Simulation summary

## the gas-phase reaction MoOCl4 + HF → MoOFCl3 + HCl
CCSD(T)//PBE0-D3(BJ) results
remark: not checked against measurements; the barrier from the reactants' complex may be much higher
single-step enthalpy barrier at 298 K from separated reactants: 28.3 kJ/mol

## IGZO (P2/m), Zn-on-Ga antisite defect (Zn_Ga), Ga and Zn ordered in rows, charge +1, spin 1, about Cs symmetry, nucleus: In with 6 O at 2.14 to 2.24 Å, 3.28 Å from the atom with the most spin, mean of 2 alike
PBEsol on HSE06 geometries results
remark: the isotropic part lacks core polarization
¹¹⁵In isotropic hyperfine constant: -20.5 MHz
¹¹⁵In dipolar hyperfine coupling T (A∥ = A_iso + 2T): 0.35 MHz

## Pca21-phase HfO2 containing Ce on 12.5% of the cation sites, the dopants grouped on adjacent sites, Hf28Ce4O64 supercell, zero stress
HSE results
mean static dielectric constant at fixed strain: 23.4
κ along the long axis a (static, fixed strain): 20.3
constant-strain static dielectric constant, b-axis component: 24.9
polar-axis (c) static dielectric constant, strain-clamped: 25.1

## HfO2:(Sc,Ta) in the polar Pca2₁ phase, on 6.25% and 6.25% of cation sites respectively, stress-free, Hf28Sc2Ta2O64 SQS supercell, one configuration
r2SCAN+rVV10 results
V/N_cation: 32.91 Å3
mean polar displacement of the anions from their fluorite sites: 0.286 Å

## rhodium metal (Fm-3m), relaxed (111)[11-2] shear, constant hydrostatic P = 4 GPa, stress and strain measured from the pressurized state
r²SCAN results
lowest phonon frequency on a small supercell's q-grid at shear strain γ = 12.2% (zone-center acoustic modes omitted, negative for an unstable mode): 1.22 THz

## zincite (zinc oxide), Zn-site Ca (Ca_Zn), neutral, defect concentration 1 × 10²⁰ cm⁻³
r2SCAN + T-matrix and Boltzmann transport results
remark: this method missed its lab check
average phonon-defect scattering rate at 1.5 THz due to the mass difference only: 0.13 ns⁻¹
average phonon-defect scattering rate at 2 THz due to the mass difference only: 0.43 ns⁻¹
average phonon-defect scattering rate at 3 THz due to the mass difference only: 4.9 ns⁻¹
average phonon-defect scattering rate at 4 THz due to the mass difference only: 12 ns⁻¹

## tetragonal (P42/nmc) ZrO2 with Ca on 3.12% of the cation sites and compensating vacancies on 1.56% of the O sites, clamped to the polar phase's (001) plane at -2% biaxial strain, in its own lowest orientation, one quasi-random Zr31CaO63 cell
r2SCAN+rVV10 results
effective coordination number of calcium: 6.8
average bond length of Ca: 2.297 Å
effective coordination number of zirconium: 6.8
average bond length of Zr: 2.148 Å
effective coordination number of oxygen: 3.5
average bond length of O: 2.151 Å

## silicon-I, Mo substitutional (Mo_Si), charge -1, spin 1/2, about D2d symmetry, nucleus: Si with 4 Si at 2.35 to 2.36 Å, 5.94 Å from the atom with the most spin, mean of 4 alike
PBEsol on HSE06 geometries results
remark: the isotropic part lacks core polarization
²⁹Si isotropic hyperfine coupling constant: -1.77 MHz
A_dip(²⁹Si) (A∥ = A_iso + 2A_dip): -0.54 MHz

## dissociative attachment process e + TaOBr2 → O + TaBr2⁻ in the gas phase
CCSD(T)//ωB97X-D3(BJ) results
remark: not checked against measurements; a ground state's spin is unsure
thermochemical onset at 0 K: 6.38 eV

## zirconium-doped In2O3 (Ia-3) containing 9.5×10²⁰ cm⁻³ of substitutional Zr_In (3.12% of that sublattice), neutral impurity under periodic boundary conditions, site surrounded by 6 O, site-symmetry group 2, cell held at the undoped r2SCAN lattice, without spin-orbit coupling
TASK on r2SCAN geometries results
remark: not checked against measurements; another form is close in energy, and other methods may prefer it
E_V(doped) − E_V(undoped) with the host cores aligned: -0.056 eV
remaining spectral weight at the top of the valence band: 94 %
Zr character of the VBM: 0.0 %
ΔE_C on doping (host-core aligned): 0.013 eV
CBM spectral weight: 98 %
percentage contribution of zirconium to the conduction band minimum (CBM): 0.5 %

## one cobalt atom on an unsupported hexagonal BN monolayer with a 21.8° tilt boundary of five- and seven-membered rings, with N-N bonds
rev-vdW-DF2 on r2SCAN+rVV10 geometries results
remark: the same calculation in r2SCAN+rVV10 missed its lab check
binding energy at the most stable site, relative to the free atom (positive = bound): 1.87 eV
ΔE at the most stable site, relative to an adatom on the defect-free sheet: -1.31 eV

## polar orthorhombic (Pca21) ZrO2 with Yb on 6.25% of the cation sites and compensating vacancies on 1.56% of the O sites, stress-free, Zr30Yb2O63 SQS supercell, one configuration
r²SCAN results
remark: not checked against measurements
cell parameter a: 5.291 Å
unit-cell edge b: 5.084 Å
c lattice parameter: 5.121 Å

## AlN(0001) with θ(NH2) = 0.75 and θ(NH3) = 0.25 per top-layer Al atom, reaction N-H* + MoO2(acac)2 → N-MoO(OH)(acac)2* (MoO2(acac)2 = bis(acetylacetonato)dioxomolybdenum), simulation cell cross-section 1.00 nm²
r2SCAN+rVV10 results
remark: crowded by its periodic images; other bonds change too; the polar slab has an unscreened field
Bader charge on the reacting H atom in the transition state: 0.59 e
Bader charge on the reacting Mo atom in the transition state: 2.73 e
Bader charge on the reacting O atom in the transition state: -1.09 e

## gaseous WClBr2, name: dibromochlorotungsten
ωB97X-D3(BJ) results
zero-point vibrational energy: 0.075 eV

## an extra In atom in amorphous Si2N2O, charge 0, mean over cells' lowest sites
HSE06 on r2SCAN geometries results
remark: not checked against measurements; a learned potential made the glass; charge or spin leaves the guest in some cells; the guest binds to a flaw of the glass in some cells
dissolution energy with respect to a free In atom: -0.17 eV

## Ru(0001)-(2×2) with 0.25 ML of O in hcp sites, W atom (in Cl3OW; bonded to O and 3 Cl, and to O and Ru of the surface) of reacted WOCl4 (split into Cl3OW (on O and Ru) and Cl (on Ru)), surface concentration Γ = 0.99 nm⁻²
r2SCAN on r2SCAN+rVV10 geometries results
remark: other products may be lower
Q_Bader of W (ground state): 2.19 e
Bader charge of W with the core hole (hole charge included): 1.78 e
adsorbate Bader electron gain in the core-hole state (overstates charge transfer): 1.13